Simulation summary

Calculations on C9H18CoN3OS2 (P-1, No. 2) with r2SCAN+rVV10 yield an electron effective mass of 19.00 electron masses. With r2SCAN meta-GGA, we obtain for Ga5V6 (P63/mmc, No. 194) a volume of 14.3 Å³ per atom. Calculations on CsVH2Cl8 (C2/m) with r2SCAN with spin–orbit coupling yield a valence spin splitting of 0.00 meV, a valence spin splitting coefficient α of 0.00 eV Å, a conduction spin splitting of 0.00 meV and a conduction spin splitting coefficient α of 0.00 eV Å. With HSE06 hybrid DFT, we obtain for F4LiO2Tc (P-421m, No. 113) a calculated least direct gap of 4.23 eV and a calculated band gap with spin-orbit coupling of 4.17 eV.